rhombohedral Al2PAs (R-3m)
functional: MACE-MPA-0 (machine-learned potential)
bulk modulus: 93 GPa

tetragonal ZnHg3SeTe3 (P4/mmm)
functional: MACE-MPA-0 (machine-learned potential)
bulk modulus: 48 GPa

In4P3N (P-43m)
functional: GFN1-xTB (tight binding)
bulk modulus: 67 GPa

tetragonal beryllium cobalt oxide (BeCo3O4) (I-42m)
functional: PET-OMat-S (machine-learned potential)
remark: not the ground state
bulk modulus: 136 GPa

hcp Au (P63/mmc)
functional: CHGNet 0.3.0 (machine-learned potential)
bulk modulus: 110 GPa
measured: Au (Fm-3m): bulk modulus 173.2 GPa (298 K, isothermal)

rhombohedral Co-Pt-Cu compound Co2PtCu4 (R3m)
functional: MACE-MPA-0 (machine-learned potential)
bulk modulus: 154 GPa

orthorhombic scandium aluminum nitride (Sc2AlN3) (Immm)
functional: PBEsol
bulk modulus: 222 GPa

cubic hafnium phosphide (HfP) (Fm-3m)
functional: PBE
bulk modulus: 147 GPa

wurtzite AlP (P63mc)
functional: CHGNet 0.3.0 (machine-learned potential)
bulk modulus: 82 GPa
measured: AlP (F-43m): bulk modulus 95 GPa

InGa4N5 (Imm2)
functional: SevenNet-l3i5 (machine-learned potential)
bulk modulus: 162 GPa

RuRhNi (P3m1)
functional: PET-OMat-S (machine-learned potential)
bulk modulus: 239 GPa

alpha-Th, initial structure: fcc
functional: SevenNet-l3i5 (machine-learned potential)
bulk modulus: 57 GPa
measured: bulk modulus 57.8 GPa (ultrasound velocity)